Computed values

Calculations on MnFeCo2P2 (Pmc21) with DFT (r2SCAN) yield a mean atomic volume of 11.1 Å³ per atom.
With DFT (r2SCAN), we obtain for Cu2MgSnTe4 (I-4) a mean atomic volume of 29.9 Å³ per atom.
Calculations on orthorhombic Ag2 S4 Sn1 Sr1 (I222, No. 23) with r2SCAN+rVV10 yield a mean atomic volume of 23.5 Å³ per atom.
Calculations on Y16Mo15O48Te (P-1) with r2SCAN+U yield a mean atomic volume of 12.5 Å³ per atom.
Calculations on monoclinic Ba1 Li9 Pd3 (C2/m, No. 12) with DFT (r2SCAN) yield a mean atomic volume of 18.4 Å³ per atom.
Calculations on monoclinic H6 Na1 Ni3 (C2/m, No. 12) with DFT (r2SCAN) yield a mean atomic volume of 9.1 Å³ per atom.
With DFT (r2SCAN), we obtain for triclinic Cd4 O11 Sn4 (P1, No. 1) a mean atomic volume of 12.9 Å³ per atom.
Calculations on Au2GeO3 (P212121) with DFT (r2SCAN) yield a mean atomic volume of 14.6 Å³ per atom.